First-principles data

## monoclinic Hf2Mo in C2/m
r2SCAN meta-GGA results
mean distance from the Hf site to its 14 nearest neighbours: 3.154 Å